Simulation summary

Formula, Space group, System, Theory, Remark, Result
Hf4CuP, P4/mcc, "Ni substituting for Cu, 1 in 4", GGA-PBEsol, -, density of states within about 0.4 eV of the Fermi energy 0.821 states/eV per atom
YbPt2B, P6222, "neutral Yb vacancy, 36-atom cell", HSE, -, density of states within about 0.4 eV of the Fermi energy 0.603 states/eV per atom
SrYAgSSe2, Cmcm, "(110) surface, 3.9 Å film", PET-OMat-S+D3(BJ) (machine-learned potential), -, specific surface energy 0.9 J m-2
monoclinic W3Zr3N4(100) slab, C2, t_film = 15.7 Å, r2SCAN+SOC, doubtful: it includes the strain energy of another functional's geometry, specific surface energy 2.0 J m-2
BaMgF4 (barium magnesium tetrafluoride), -, "(010)-oriented film, thickness of about 7 Å, with substitution of the outermost F by H", HSE, -, EA 1.7 eV
KNaLaNbO5, P4/nmm, "(100) surface, 11.5 Å film", MS0, -, calculated Eg (direct) 3.298 eV
Na2ThF6, P321, "(10-10) surface, 15.6 Å film", OFR2, -, EA 1.1 eV
tetragonal CoSn2 (cobalt distannide), I4/mcm, "Nb dopant on a Sn site, x_Nb = 6.25%", LDA, -, density of states within about 0.4 eV of the Fermi energy 0.618 states/eV per atom
orthorhombic AlTa3(010) slab, Cmcm, t_film = 14.2 Å, HSE, -, electron work function 4.5 eV
tetragonal Ra2GeO4, I4/mmm, -, r2SCAN+D3(BJ), -, calculated Eg 2.8 eV
trigonal CdSb2, P-3m1, -, r²SCAN, -, mean atomic volume 28 Å³ per atom
hexagonal Co3V(0001) slab, P6_3/mmc, t_film = 6.0 Å, r²SCAN, doubtful, density of states within about 0.2 eV of the Fermi energy 0.765 states/eV per atom; spin polarization ratio near the Fermi energy -78.28 %; maximum atom-resolved spin moment 1.762 Bohr magnetons
CsVO3, Pbcm, "(010) surface, 6.1 Å film", LDA, -, specific surface energy 0.3 J m-2
hexagonal Al2GaC(10-10) slab, P6_3/mmc, t_film = 5.3 Å, HSE, -, calculated Eg 0.0 eV
monoclinic SrWO4 (strontium tungsten oxide), C2/c, "Re dopant on a W site, substituted fraction x = 1/4", vdW-DF, -, net spin magnetic moment per cell 1 Bohr magnetons; maximum atom-resolved spin moment 0.598 Bohr magnetons
trigonal AlGaAs2, P-3m1, -, HSE, -, calculated Eg 0.0 eV
tetragonal CdAs2 (cadmium diarsenide), I4_122, "Hf dopant on a Cd site, substituted fraction x = 1/8", HSE, doubtful: it includes the strain energy of another functional's geometry, ΔE_sub 1.1 eV
trigonal Zn5Mg3S5Te3, P3m1, "neutral Zn vacancy (site 3 of 5), relative to the pure elements, supercell of 48 atoms", SevenNet-0 (machine-learned potential), -, E_form 2.9 eV
Ti3Te, -, "(111)-oriented film, thickness: approx. 7 Å", GGA-PBEsol, -, density of states within about 0.2 eV of the Fermi energy 1.433 states/eV per atom
Ag2Al2STe3, C2, "Br substituting for S, 1 in 4", MS0, -, calculated largest energy gap near the Fermi level 1.481 eV; calculated energy of the lowest unoccupied state relative to the highest occupied state 0.000 eV
ilmenite NiTiO3, R-3, "P substituting for O, 1 in 24", N12, "not the ground state; doubtful: the moment doesn't fit the electron count, so bands are partly filled on this k-mesh", calculated largest energy gap near the Fermi level 0.428 eV; calculated energy of the lowest unoccupied state relative to the highest occupied state 0.000 eV
trigonal AlCaSiH(11-20) slab, P3m1, t_film = 6.2 Å, HSE12, -, EA 3.5 eV
trigonal Mn2SrSb2, P-3m1, -, TM, -, calculated energy of the lowest unoccupied state relative to the highest occupied state 0.083 eV
rhombohedral Pb3Mg2S3Se2, R3m, -, PET-OMAD-S (machine-learned potential), -, bulk modulus 57 GPa